Simulation summary

Q: What does r2SCAN+rVV10 with HSE06 band edges give for Si on Al's site in SrAl2Se4 (Cccm) (remark: further charges may be stable)?
A: The (+1/0) donor level above the valence band is 2.83 eV, the donor ionization energy (+1/0) is 1.27 eV, the acceptor ionization energy (0/-1) is 2.89 eV, the (0/-1) acceptor level below the conduction band is 1.21 eV, the (-1/-3) transition level above the valence band is 3.76 eV and the (-1/-3) transition level below the conduction band is 0.34 eV.

Q: What does r2SCAN+rVV10 with HSE06 band edges give for a Sb substitutional on Sn in beta-stannous selenide (remark: By its imaginary polar vibration the perfect crystal would distort at 0 K, and these numbers are for the undistorted form)?
A: The (+1/0) donor level above the valence band is 0.48 eV and the donor ionization energy (+1/0) is 0.00 eV.

Task: estimate the PBE0 result for an O–In defect pair (O_i–In_Ga) in β-gallium sesquioxide (C2/m).
Answer: (+1/0) donor level above the valence band 1.85 eV and (0/-2) transition level above the valence band 3.46 eV

Q: What does hybrid DFT (HSE06) give for Al on N's site in Al17O21N3 (P1) (site 1a at 0.48 0.24 0.51)?
A: The acceptor ionization energy (0/-1) is 5.20 eV, the (0/-1) acceptor level below the conduction band is 0.67 eV, the (-1/-2) double acceptor level above the valence band is 5.28 eV and the (-1/-2) double acceptor level below the conduction band is 0.59 eV.

Q: What does hybrid DFT (HSE06) give for a W-site vacancy in cubic Cu6SnWSe8 (F-43m)?
A: The acceptor ionization energy (0/-1) is 0.44 eV and the (0/-1) acceptor level below the conduction band is 0.62 eV.

Q: What does r2SCAN with HSE06 band edges give for a Zn-site vacancy in tetragonal Cs3ZnH5 (I4/mcm) (remark: further charges may be stable)?
A: The (+2/0) transition level above the valence band is 1.63 eV, the (+2/0) transition level below the conduction band is 2.08 eV, the (0/-2) transition level above the valence band is 2.82 eV and the (0/-2) transition level below the conduction band is 0.88 eV.

Q: What does hybrid DFT (HSE06) give for a vanadium interstitial in monoclinic V2O3(SeO4)2 (C2/c)?
A: The (+3/+1) transition level above the valence band is 1.60 eV, the (+3/+1) transition level below the conduction band is 2.14 eV, the (+1/0) donor level above the valence band is 2.41 eV, the donor ionization energy (+1/0) is 1.32 eV, the acceptor ionization energy (0/-1) is 2.96 eV and the (0/-1) acceptor level below the conduction band is 0.78 eV.

Task: estimate the r2SCAN with HSE06 band edges result for an O interstitial in triclinic SrBi6O4(PO4)4 (P-1).
Answer: (+1/0) donor level above the valence band 0.98 eV, donor ionization energy (+1/0) 3.95 eV, (0/-2) transition level above the valence band 2.19 eV and (0/-2) transition level below the conduction band 2.75 eV

Task: estimate the DD-RSH-CAM result for an O-site vacancy in rhombohedral Y4Ti3GeO14 (R-3m) (site 18h at 0.13 0.87 0.44) (remark: further charges may be stable).
Answer: (+2/+1) double donor level above the valence band 4.18 eV, (+2/+1) double donor level below the conduction band 1.52 eV, (+1/0) donor level above the valence band 4.62 eV and donor ionization energy (+1/0) 1.08 eV

Q: What does r2SCAN+rVV10 with HSE06 band edges give for a Sr substitutional on Cs in vacancy-ordered double perovskite cesium hexaiodotellurate(IV) (remark: further charges may be stable)?
A: The (+1/0) donor level above the valence band is 1.40 eV and the donor ionization energy (+1/0) is 0.37 eV.

Task: estimate the r2SCAN with HSE06 band edges result for a F substitutional on O in tetragonal BaSm2PtO5 (P4/mbm) (site 2b at 0 0 0.5) (remark: 4f levels left out).
Answer: (+1/0) donor level above the valence band 2.95 eV and donor ionization energy (+1/0) 0.95 eV

Task: estimate the r2SCAN with HSE06 band edges result for a Pm substitutional on Sn in monoclinic Be2Sn2As3P (C2) (remark: 4f levels left out).
Answer: acceptor ionization energy (0/-1) 0.03 eV and (0/-1) acceptor level below the conduction band 1.33 eV

Q: What does r2SCAN with HSE06 band edges give for an O-site vacancy in cubic Ba2SrSeO6 (Fm-3m) (remark: further charges may be stable)?
A: The (+2/+1) double donor level above the valence band is 2.18 eV, the (+2/+1) double donor level below the conduction band is 2.38 eV, the (+1/0) donor level above the valence band is 2.31 eV and the donor ionization energy (+1/0) is 2.26 eV.

Task: estimate the r2SCAN with HSE06 band edges result for Se on the Cd site in orthorhombic CdBeSe2 (Pna21).
Answer: (+2/+1) double donor level above the valence band 0.15 eV, (+2/+1) double donor level below the conduction band 2.67 eV, (+1/0) donor level above the valence band 0.60 eV, donor ionization energy (+1/0) 2.21 eV, acceptor ionization energy (0/-1) 1.80 eV and (0/-1) acceptor level below the conduction band 1.02 eV

Q: What does DD-RSH-CAM give for a S-site vacancy in monoclinic AgInSeS (Cc)?
A: The (+2/0) transition level above the valence band is 0.66 eV and the (+2/0) transition level below the conduction band is 0.97 eV.

Task: estimate the DD-RSH-CAM result for a C substitutional on O in orthorhombic zirconium(IV) oxide (ZrO2) (Pca21) (site 4a at 0.13 0.43 0.36) (remark: further charges may be stable).
Answer: (0/-2) transition level above the valence band 3.85 eV and (0/-2) transition level below the conduction band 2.60 eV

Task: estimate the hybrid DFT (HSE06) result for a Si interstitial in orthorhombic YSi3N5 (P212121).
Answer: (0/-2) transition level above the valence band 4.14 eV and (0/-2) transition level below the conduction band 1.00 eV

Task: estimate the DD-RSH-CAM result for an O-site vacancy in hexagonal Sn5W8O22 (P63/m) (site 2a at 0 0 0.25).
Answer: (+2/+1) double donor level above the valence band 1.25 eV, (+2/+1) double donor level below the conduction band 1.42 eV, (+1/0) donor level above the valence band 1.61 eV and donor ionization energy (+1/0) 1.06 eV

Q: What does r2SCAN with HSE06 band edges give for a F substitutional on S in 6H-zinc monosulfide (site 2b at 1/3 2/3 0.29)?
A: The (+1/-1) transition level above the valence band is 2.53 eV and the (+1/-1) transition level below the conduction band is 0.86 eV.

Q: What does hybrid DFT (HSE06) give for a Sb substitutional on Se in monoclinic zirconium triselenide (ZrSe3) (P21/m) (site 2e at 0.61 0.25 0.83)?
A: The (+3/+2) triple donor level above the valence band is 0.06 eV, the (+3/+2) triple donor level below the conduction band is 0.98 eV, the (+2/+1) double donor level above the valence band is 0.14 eV, the (+2/+1) double donor level below the conduction band is 0.90 eV, the (+1/0) donor level above the valence band is 0.38 eV and the donor ionization energy (+1/0) is 0.66 eV.

Task: estimate the r2SCAN+rVV10 with HSE06 band edges result for a Li substitutional on Ge in orthorhombic germanous oxide (GeO) (Pca21).
Answer: acceptor ionization energy (0/-1) 0.14 eV and (0/-1) acceptor level below the conduction band 2.57 eV

Task: estimate the hybrid DFT (HSE06) result for a Se interstitial in orthorhombic Cd2ZnSe3 (Imm2).
Answer: (+2/+1) double donor level above the valence band 0.21 eV, (+2/+1) double donor level below the conduction band 1.50 eV, (+1/0) donor level above the valence band 0.27 eV and donor ionization energy (+1/0) 1.44 eV

Task: estimate the hybrid DFT (HSE06) result for a Cd-site vacancy in rhombohedral CdInPS (R3m).
Answer: (+2/-1) transition level above the valence band 0.22 eV, (+2/-1) transition level below the conduction band 1.36 eV, (-1/-2) double acceptor level above the valence band 0.88 eV and (-1/-2) double acceptor level below the conduction band 0.70 eV

Task: estimate the hybrid DFT (HSE06) result for an Al interstitial in tetragonal GaAlN2 (I-42d).
Answer: (+3/+2) triple donor level above the valence band 3.43 eV, (+3/+2) triple donor level below the conduction band 0.80 eV, (+2/0) transition level above the valence band 3.58 eV, (+2/0) transition level below the conduction band 0.65 eV, acceptor ionization energy (0/-1) 4.13 eV and (0/-1) acceptor level below the conduction band 0.10 eV